Calculated properties

Formula  Space group  Case  Functional  Remark  Result
interstitial H in amorphous In-Si oxide (In:Si = 5:1)  -  charge -1, as a hydroxyl whose O is bonded to In at 2.16 Å, In at 2.24 Å, In at 2.41 Å, with the next O 1.75 Å from H  r2SCAN meta-GGA  a learned potential made the glass; this method's wavenumbers just missed their lab check  ν_O-H (harmonic) 3218 cm^-1; O-H bond length 0.989 Å; Bader charge of H 0.60 e
HfO2  Pca21  Ta on Hf's site next to Y on Hf's site, charge -1, spin 1/2, about C1 symmetry, nucleus: Hf with 7 O at 1.99 to 2.25 Å, 3.93 Å from the atom with the most spin  r2SCAN on HSE06 geometries  hardly checked against measurements for such a metal; the electron may be partly the host's own; the isotropic part lacks core polarization  isotropic component of the ¹⁷⁷Hf hyperfine tensor 7.89 MHz; axial part (A∥ − A_iso)/2 of the ¹⁷⁷Hf hyperfine tensor 0.48 MHz
a-GaZnO (Ga:Zn = 1:5)  -  Zn atom (bonded to 4 O; 3.60 Å from the defect) at an O vacancy (charge 0; the missing O was bonded to 1 Ga and 3 Zn; nearest metals Zn at 1.5 Å, Zn at 1.6 Å, Zn at 1.6 Å, Ga at 2.6 Å and Zn at 3.2 Å)  LAK on r2SCAN geometries  such values missed their lab check; a learned potential made the glass  ⁶⁷Zn quadrupolar coupling constant C_Q -15.7 MHz
vitreous CaMgSi2O6  -  reaction Ca-O + H2 → Ca-H + H-O of one molecule with one Ca-O bond, one representative bond (d = 2.47 Å), attacked Ca with 5 O neighbours, leaving O with 1 Si, 2 Mg and 1 Ca neighbours at 92°, 97°, 117° to the bond  rev-vdW-DF2 on r2SCAN+rVV10 geometries  barely checked against measurements; a learned potential made the glass; other bonds change too; probably about 0.2 eV too low, to judge by coupled cluster on molecules; the search is unsure in glasses with a metal  activation energy E_a from the lowest-energy pre-reaction state at the bond 2.61 eV
amorphous mixed oxide of indium, gallium and zinc in the atomic proportions 10:1:1  -  In atom (neighbours O at 2.11, 2.14, 2.15, 2.25 and 2.31 Å; H at 1.87 Å; nearest metal In at 2.95 Å; 1.87 Å from the defect) at interstitial H (charge -1; as H on metal; nearest metals In at 1.9 Å, In at 2.2 Å, Ga at 2.9 Å, Zn at 2.9 Å and In at 3.1 Å)  r2SCAN meta-GGA  not checked against measurements; a learned potential made the glass; usually not the lowest form at this charge; without the cell's charged background, about 0.2 eV higher per unit of positive charge; with the core hole its sign may differ  initial-state chemical shift of the In 1s binding energy from its mean in the defect-free film 0.15 eV; initial-state contribution to the In 1s binding energy shift, referenced to the same atom with no defect present 0.27 eV
amorphous mixed oxide of indium, gallium and zinc in the atomic proportions 3:1:2  -  O atom (bonded to 2 In, 1 Ga and 1 Zn; 3.04 Å from the defect) at an O vacancy holding two H (charge 0; as two H on metals; the missing O was bonded to 4 In; nearest metals In at 2.1 Å, In at 2.2 Å, In at 2.5 Å, In at 2.5 Å and Ga at 3.6 Å)  LAK on r2SCAN geometries  such values missed their lab check; a learned potential made the glass  oxygen-17 quadrupolar coupling C_Q 3.93 MHz
4H-silicon carbide  P63mc  Be substituting for C, 4H polytype, charge +1, spin 3/2, on the quasi-cubic site of C, about C3v symmetry, nucleus: Si with 3 C at 1.87 Å and 1 Be at 2.10 Å, 2.1 Å from the atom with the most spin, mean of 3 alike  r2SCAN on HSE06 geometries  this charge is never the stable one; the isotropic part lacks core polarization  ²⁹Si Fermi contact term -33.5 MHz; b(²⁹Si) (A∥ = a + 2b) -11.8 MHz
amorphous In-Zn oxide (In:Zn = 1:2)  -  In atom (bonded to 4 O; to 5 O without the defect; 2.54 Å from the defect) at an O vacancy (charge +2; the missing O was bonded to 2 In and 2 Zn; nearest metals Zn at 2.2 Å, In at 2.5 Å, In at 2.6 Å, Zn at 2.7 Å and Zn at 3.1 Å)  r2SCAN meta-GGA  not checked against measurements; a learned potential made the glass; without the cell's charged background, about 0.2 eV higher per unit of positive charge; with the core hole its sign may differ  initial-state chemical shift of the In 1s binding energy from its mean in the defect-free film 0.03 eV; initial-state contribution to the In 1s binding energy shift, referenced to the same atom with no defect present 0.41 eV
gas-phase ligand exchange Ni(CH2CHCH2)Cp + SiF4 → NiCpF + SiF3CH2CHCH2  -  -  transition-state theory with Eckart tunneling on PBE0-D3(BJ)//ωB97X-D3(BJ)  not checked against measurements; needs a change of spin, so may be far slower; another path, which needs no crossing of spins, may set the rate  base-10 logarithm of the bimolecular rate constant in cm³ molecule⁻¹ s⁻¹ for the triplet path at 100 °C in the high-pressure limit -26.8; base-10 logarithm of the bimolecular rate constant in cm³ molecule⁻¹ s⁻¹ for the triplet path at 200 °C in the high-pressure limit -24.0; base-10 logarithm of the bimolecular rate constant in cm³ molecule⁻¹ s⁻¹ for the triplet path at 300 °C in the high-pressure limit -22.2; base-10 logarithm of the bimolecular rate constant in cm³ molecule⁻¹ s⁻¹ for the triplet path at 400 °C in the high-pressure limit -20.9
aqueous-phase reaction of Si(OH)F2-OH with H3PO4 and H3O⁺ that breaks the Si–O bond  -  microsolvated by 3 additional H2O, c(preassociated etchant) = 1 mol/L, associative path  ωB97M-V/C-PCM//B3LYP-D4  this method missed its lab check; the change with temperature is unreliable  log10 of the Eyring rate constant per bond (s⁻¹) at 80 °C and 1 M preassociated etchant 2.9; log10 of the Eyring rate constant per bond (s⁻¹) at 160 °C and 1 M preassociated etchant 2.7
wurtzite AlN  P63mc  Ga on Al's site next to Ti on Al's site, charge 0, spin 1/2, about C1 symmetry, nucleus: Al with 4 N at 1.88 to 1.90 Å, 3.0 Å from the atom with the most spin  PBEsol on HSE06 geometries  -  ∫(ρ↑ − ρ↓) dV over the atom's Voronoi cell 0.007 electrons
Mn_Si at the coincidence-site interface between C54 TiSi2(001) and Ru(0001)  -  1 solute atom per 0.79 nm², 1:3 surface cell match, 29.9° rotation, Ru strained by 2% and 1.4%, a < b < c setting  r2SCAN meta-GGA  this method missed its lab check; an idealized interface, with no sites tried inside the Ru; the conductor would break within itself first  Rice-Wang change in cleavage work per impurity atom (negative when embrittling), impurity left on the TiSi2 side of the cleaved interface -0.92 eV; ΔW_sep/A, solute on the TiSi2 fracture surface -0.19 J m-2
bilayer of α-In2Se3-type In2Te3 (fourfold side down) in AbBcA CaAbC stacking  -  atomic planes listed from the bottom, A/B/C for anions and a/b/c for cations  rev-vdW-DF2  not checked against measurements; rough, as the gap is nearly or fully closed; a layer's own planes slip at some shifts, so it may keep its form only by symmetry  potential step (top vacuum minus bottom vacuum) -1357.0 mV; interlayer shear frequency ω_S in the rigid-layer model 10.2 cm^-1; layer-breathing mode (LBM) frequency for rigid layers 19.0 cm^-1
cubic carbon  Fd-3m  defect pair of a substitutional Be dopant and a substitutional Be dopant, ground-state structure at each charge state q  DD-r2SCAN  -  lowest eigenvalue of the elastic dipole tensor in charge state -1, with the Fermi level at the VBM (positive for lattice expansion) 3.8 eV; median eigenvalue of P_ij for q = -1 and E_F = E_v (positive = lattice expansion) 24.1 eV; maximum eigenvalue of the elastic dipole tensor P_ij for q = -1 and E_F = E_VBM (positive = expansive) 32.9 eV
Zr on the Hf sublattice at the 180° domain boundary on (010) in polar orthorhombic HfO2 (Pca2_1, No. 29)  -  tetragonal pattern kept, polar layers in register, -2% biaxial strain across the polar axis, charge 0, defect at (0, 0, 0) of the non-polar parent cell, one defect per 52 Å² of wall  PBEsol on r2SCAN+rVV10 geometries  not checked against measurements  E_b to the domain wall (positive if attractive) 0.033 eV; unsigned energy difference of the defect between the two domains 0.000 eV
interstitial H in amorphous In-W oxide (In:W = 5:1)  -  165-atom sample no. 2  r2SCAN + transition-state theory  a learned potential made the glass; not checked against measurements  H/D diffusivity ratio, D_H/D_D, at 100 °C 2.6; H/D diffusivity ratio, D_H/D_D, at 200 °C 2.0; H/D diffusivity ratio, D_H/D_D, at 300 °C 1.8; H/D diffusivity ratio, D_H/D_D, at 400 °C 1.6